At the r2SCAN level, AlSbO₄ (100) [P4̄2₁m] shows a γ_surf of 1.49 J m⁻².
According to r2SCAN+rVV10, the (10-12) surface of Tl2O [P63/mmc] has a γ_surf of 0.43 J m⁻².